crystal & space group & system & method & remark & result \\
\hline
beta-HgS & #216 & Te dopant on a S site (Te_S), 1 out of 16 & PBE & doubtful: it includes the strain energy of another functional's geometry & substitution energy 0.16 eV \\
Sr₃CaZn₂W₂O₁₂ & #1 & - & LDA & - & energy of mixing from Sr2ZnWO6 and Ca2ZnWO6 in the P21/c structure 8.774 meV/atom \\